r²SCANh gives Na3Sn2ClF6 in R-3c a computed minimum direct band gap of 4.52 eV.